{"compound": "gas-phase reaction BiH2(iPr) → BiH + C3H8", "method": "ωB97M(2)//PBE0-D3(BJ)", "remark": "not checked against measurements; the products need a change of spin", "single-step enthalpy barrier at 298 K [kJ mol⁻¹]": 143.9}
{"compound": "amorphous ZrO2/amorphous Al2O3 heterostructure", "system": "Zr atom (bonded to 7 O at 2.05 to 2.39 Å; 4.7 Å into the amorphous ZrO2 from the interface) in a stack", "method": "HSE06", "remark": "one small model of the interface", "ground-state IAO charge of Zr [e]": 1.61}
{"compound": "rutile stannic oxide", "space_group": "P4_2/mnm, no. 136", "system": "Fe in an interstitial position (Fe(i))", "method": "DD-RSH-CAM", "remark": "a lower state may be missing; this method missed its lab check on levels", "FWHM at 300 K of the luminescence from hole capture by a centre of charge +2 [eV]": 0.71}
{"compound": "NiCp2 adsorbed on Ni/Si-terminated NiSi(111) precovered with 2.6 H per nm²", "system": "slab area 1.54 × 10⁻¹⁴ cm² per cell", "method": "RPBE//rev-vdW-DF2", "remark": "the same calculation in rev-vdW-DF2 missed its lab check on clean surfaces", "adsorption energy, with more negative values meaning stronger binding [eV]": -0.24, "ΔE_ads relative to the clean surface (positive = weaker adsorption) [eV]": 0.43}